- a-SiO$_2$ (4.1 OH/nm²), inhibitor layer of butylamine (bound by BuNH2 + OH* → C4H10N* + H2O), inhibitor coverage 0.7 nm⁻² (molecules), 1.45 nm² cell: r²SCAN+rVV10 (remark: one patch of a glass that a learned potential made; the slab has a lower form; this layer may not form) covered area fraction (van der Waals spheres) 0.22, widest opening diameter 9.0 angstrom, mean top-atom height of the adsorbed molecules above the surface 1.1 angstrom
- Cu (111), bare, inhibitor layer of 1,2,4-triazole (bound by triazole → C2H2N3* + ½ H2), inhibitor coverage 0.7 nm⁻² (molecules), 1.48 nm² cell: r²SCAN+rVV10 covered area fraction (van der Waals spheres) 0.13, widest opening diameter 10.0 angstrom, mean top-atom height of the adsorbed molecules above the surface 4.0 angstrom